Simulation summary

compound	symmetry	system	measured	method	remark	result
AgZnGaS3	Cm	-2% biaxial strain in the (001) plane	-	DFT (LDA)	-	me* 0.13 m₀
ordered Zr2Al0.5In0.5	Cm	-	-	DFT-PBEsol	-	calculated band-gap energy 0.0 eV
Cs4Ca2Cl4IBr3	Amm2	-	-	DFT-PBEsol	doubtful	harmonic mean of the directional hole effective masses 1.586 m₀
ZnS	P3m1	-1.6% biaxial strain parallel to (11-20)	unstrained ZnS (phase not stated): hole mass = 0.58 m_e	DFT (r2SCAN)	-	harmonic mean of the directional hole effective masses 0.443 m₀; elastic strain energy 4.781 meV per atom; avg. in-plane stress (+ = tension) -2.363 GPa